CsCl-type RhIn (Pm-3m), -3% biaxial strain in the (001) plane; DFT-r2SCAN (remark: doubtful); E(ε) − E(0) -0.635 meV per atom
monoclinic Ga1 N4 Sc2 Y1 (C2/m, monoclinic); r²SCAN+SOC; electron band mass 0.36 mₑ
Nb4Mo (I4/m), +1% biaxial strain in the (001) plane, other dimensions held; PET-OMAD-S (machine-learned potential) (remark: without LO-TO splitting); highest optical phonon frequency at Γ 205 cm⁻¹
WV2S5Te (Cm); DFT-r2SCAN; electronic DOS in a window of about ±0.2 eV centered on the Fermi energy 0.321 states/eV per atom; spin polarization ratio near the Fermi energy -30.86 %; maximum local spin moment 0.889 μ_B